{"compound": "Ge-doped 4H-SiC (P6₃mc, 1.3×10²¹ cm⁻³, 2.78% of C sites substituted)", "system": "neutral impurity under periodic boundary conditions, cubic-like (k) site surrounded by 4 Si, site-symmetry group 3m, cell held at the undoped r2SCAN lattice, without spin-orbit coupling", "method": "LAK on r2SCAN geometries", "remark": "not checked against measurements; another form is close in energy, and other methods may prefer it", "dopant scattering potential for electrons (rms matrix element times cell volume, between states 0.79 Å⁻¹ apart and 0.40 eV from the band edge) [eV Å³]": 14}
{"compound": "As-doped Si3Ge (P-4m2, 2.08% of Si sites substituted, 7.5×10²⁰ cm⁻³)", "system": "ordered alloy, periodic array of neutral dopants, site beside 2 Si and 2 Ge, at the undoped r2SCAN lattice, site symmetry mm2, no spin-orbit coupling", "method": "HSE06 on r2SCAN geometries", "remark": "not checked against measurements; another form is close in energy, and other methods may prefer it", "dopant scattering potential for electrons (rms matrix element times cell volume, between states 0.57 Å⁻¹ apart and 0.21 eV from the band edge) [eV Å³]": 18}
{"compound": "β-Ga2O3 (C2/m) with 2.78% Se occupancy of the O sublattice (N_Se = 1.6×10²¹ cm⁻³)", "system": "periodic array of neutral dopants, site beside 3 Ga (1 of them tetrahedral), at the undoped r2SCAN lattice, no spin-orbit coupling", "method": "HSE06 on r2SCAN geometries", "remark": "not checked against measurements", "dopant scattering potential for electrons (rms matrix element times cell volume, between states 0.67 Å⁻¹ apart and 1.21 eV from the band edge) [eV Å³]": 24}
{"compound": "Sb-doped Si3Ge (P-4m2, 2.08% of Si sites substituted, 7.5×10²⁰ cm⁻³)", "system": "ordered alloy, periodic array of neutral dopants, site beside 2 Si and 2 Ge, at the undoped r2SCAN lattice, site symmetry mm2, no spin-orbit coupling", "method": "HSE06 on r2SCAN geometries", "remark": "not checked against measurements; another form is close in energy, and other methods may prefer it", "dopant scattering potential for electrons (rms matrix element times cell volume, between states 0.57 Å⁻¹ apart and 0.21 eV from the band edge) [eV Å³]": 5}
{"compound": "InP (F-43m) with Bi on 1.56% of the P sites (3.1×10²⁰ cm⁻³)", "system": "periodic array of neutral dopants, at the undoped r2SCAN+rVV10 lattice, no spin-orbit coupling", "method": "TASK on r2SCAN geometries", "remark": "not checked against measurements", "dopant scattering potential for electrons (rms matrix element times cell volume, between states 0.93 Å⁻¹ apart and 0.88 eV from the band edge) [eV Å³]": 47}
{"compound": "ZnO:Sc (P63mc, [Sc] = 1.2×10²¹ cm⁻³, 2.78% of Zn sites)", "system": "periodically doped with neutral impurities, r2SCAN cell parameters from before doping, excluding SOC", "method": "DFT (r2SCAN)", "remark": "not checked against measurements", "dopant scattering potential for electrons (rms matrix element times cell volume, between states 0.60 Å⁻¹ apart and 1.05 eV from the band edge) [eV Å³]": 21}
{"compound": "Sn-doped 4H-SiC (P6₃mc, 1.0×10²¹ cm⁻³, 2.08% of Si sites substituted)", "system": "neutral impurity under periodic boundary conditions, hexagonal-layer site surrounded by 4 C, site-symmetry group 3m, cell held at the undoped r2SCAN lattice, without spin-orbit coupling", "method": "LAK on r2SCAN geometries", "remark": "not checked against measurements; another form is close in energy, and other methods may prefer it", "dopant scattering potential for electrons (rms matrix element times cell volume, between states 1.18 Å⁻¹ apart and 0.00 eV from the band edge) [eV Å³]": 16}
{"compound": "InAs (F-43m) with Se on 3.7% of the As sites (6.6×10²⁰ cm⁻³)", "system": "periodic array of neutral dopants, at the undoped r2SCAN+rVV10 lattice, no spin-orbit coupling", "method": "TASK on r2SCAN geometries", "remark": "not checked against measurements", "dopant scattering potential for electrons (rms matrix element times cell volume, between states 0.60 Å⁻¹ apart and 1.21 eV from the band edge) [eV Å³]": 82}
{"compound": "fluorine-doped SnO2 (space group P42/mnm) with 3.12% of the oxygen substituted (1.7×10²¹ dopant atoms/cm³)", "system": "periodically doped with neutral impurities, r2SCAN cell parameters from before doping, excluding SOC", "method": "DFT (r2SCAN)", "remark": "not checked against measurements", "dopant scattering potential for electrons (rms matrix element times cell volume, between states 0.82 Å⁻¹ apart and 1.90 eV from the band edge) [eV Å³]": 33}
{"compound": "R3m-phase InGaZnO4 doped on the Zn site at Mg/(Mg + Zn) = 11.1 at.% (1.4×10²¹ Mg atoms/cm³)", "system": "crystalline, separate Ga and Zn layers, periodic dopants (q = 0), undoped r2SCAN cell, w/o SOC", "method": "HSE06 on r2SCAN geometries", "remark": "not checked against measurements", "dopant scattering potential for electrons (rms matrix element times cell volume, between states 0.73 Å⁻¹ apart and 1.51 eV from the band edge) [eV Å³]": 14}
{"compound": "4H-SiC (P63mc) at a substitutional As doping level of 7.6×10²⁰/cm³ (1.56% of Si lattice sites)", "system": "neutral impurity under periodic boundary conditions, cubic-like (k) site surrounded by 4 C, site-symmetry group 3m, cell held at the undoped r2SCAN lattice, without spin-orbit coupling", "method": "TASK on r2SCAN geometries", "remark": "not checked against measurements; another form is close in energy, and other methods may prefer it", "dopant scattering potential for electrons (rms matrix element times cell volume, between states 1.18 Å⁻¹ apart and 0.00 eV from the band edge) [eV Å³]": 28}
{"compound": "ZnO:Y (P63mc, [Y] = 1.2×10²¹ cm⁻³, 2.78% of Zn sites)", "system": "periodically doped with neutral impurities, r2SCAN cell parameters from before doping, excluding SOC", "method": "DFT (r2SCAN)", "remark": "not checked against measurements", "dopant scattering potential for electrons (rms matrix element times cell volume, between states 0.60 Å⁻¹ apart and 1.05 eV from the band edge) [eV Å³]": 29}
{"compound": "heavily doped GaAs (F-43m) with 3.7% substitution of As by Te ([Te] = 8.1×10²⁰ cm⁻³)", "system": "periodically doped with neutral impurities, r2SCAN cell parameters from before doping, excluding SOC", "method": "DFT (r2SCAN)", "remark": "not checked against measurements", "dopant scattering potential for electrons (rms matrix element times cell volume, between states 0.64 Å⁻¹ apart and 0.49 eV from the band edge) [eV Å³]": 20}
{"compound": "Bi-substituted 3C-SiC (F-43m) at a doping level of 1.5×10²¹ atoms/cm³ (3.12% of C lattice positions)", "system": "periodically doped with neutral impurities, r2SCAN cell parameters from before doping, excluding SOC", "method": "DFT (r2SCAN)", "remark": "not checked against measurements", "dopant scattering potential for electrons (rms matrix element times cell volume, between states 1.44 Å⁻¹ apart and 0.00 eV from the band edge) [eV Å³]": 170}
{"compound": "ZnO:Se (P63mc, [Se] = 2.6×10²¹ cm⁻³, 6.25% of O sites)", "system": "periodically doped with neutral impurities, r2SCAN cell parameters from before doping, excluding SOC", "method": "DFT (r2SCAN)", "remark": "not checked against measurements", "dopant scattering potential for electrons (rms matrix element times cell volume, between states 0.60 Å⁻¹ apart and 1.05 eV from the band edge) [eV Å³]": 46}
{"compound": "Bi-doped GaAs (F-43m, 6.25% of As sites substituted, 1.4×10²¹ cm⁻³)", "system": "periodically doped with neutral impurities, r2SCAN cell parameters from before doping, excluding SOC", "method": "HSE06 on r2SCAN geometries", "remark": "not checked against measurements", "dopant scattering potential for electrons (rms matrix element times cell volume, between states 1.11 Å⁻¹ apart and 0.41 eV from the band edge) [eV Å³]": 26}